Simulation summary

* orthorhombic GdPt2Si (Pnma): PBE+U calculated E_g sampled on the k-grid (possibly larger than the full-zone gap, set to 0 when less than 0.1 eV) 0.00 eV
* cubic Ta4Fe2C (Fd-3m): PBE calculated E_g sampled on the k-grid (possibly larger than the full-zone gap, set to 0 when less than 0.1 eV) 0.00 eV
* tetragonal Na3Fe2F7 (I4/mmm): PBE+U calculated E_g sampled on the k-grid (possibly larger than the full-zone gap, set to 0 when less than 0.1 eV) 2.63 eV
* orthorhombic CaMnGe2O7 (Ama2): r2SCAN calculated E_g sampled on the k-grid (possibly larger than the full-zone gap, set to 0 when less than 0.1 eV) 1.05 eV
* orthorhombic Na5CoO4 (Pmn2_1): r2SCAN calculated E_g sampled on the k-grid (possibly larger than the full-zone gap, set to 0 when less than 0.1 eV) 0.81 eV
* YZr4Ni5Sn5 (R3m): PBE calculated E_g sampled on the k-grid (possibly larger than the full-zone gap, set to 0 when less than 0.1 eV) 0.00 eV
* rhombohedral Cs4Fe3HgF12 (R-3m): PBE+U calculated E_g sampled on the k-grid (possibly larger than the full-zone gap, set to 0 when less than 0.1 eV) 0.00 eV
* monoclinic Li4Cr5Sn3O16 (Cm): r2SCAN calculated E_g sampled on the k-grid (possibly larger than the full-zone gap, set to 0 when less than 0.1 eV) 0.22 eV